OFR2 gives the magnesium cadmium telluride MgCdTe₂ (Cm, No. 8) a calculated bandgap of 1.80 eV.

DFT-PBEsol predicts that Ag3AuS2 (R-3m) has a ΔE_f of 0.02 eV atom⁻¹.

DFT-r2SCAN gives ScCuSi (P63/mmc) (-1.6% biaxial strain in the (0001) plane) a calculated bandgap of 0.00 eV.

DFT-r2SCAN predicts that Al₆N₅P (P31m, No. 157) has a ΔE_f of -1.40 eV atom⁻¹.

DFT-HSE06 gives ScAl2N3 (P-6m2) (+1.5% uniaxial strain along [1-100]) an average lateral strain of -0.529 %.

DFT-HSE06 gives RbAgF5 (C2/m) (remark: doubtful: it relaxed to a cell whose proportions differ from the given one's by over 8%; without LO-TO splitting) a top zone-centre optical mode of 620 cm⁻¹.

DFT-HSE06 predicts that L12 NbZn₃ has a calculated bandgap of 0.00 eV.

DFT-r2SCAN predicts that Al₄BP₅ (R3m, No. 160) (on the lattice of Al4BAs5) has a calculated bandgap of 1.06 eV.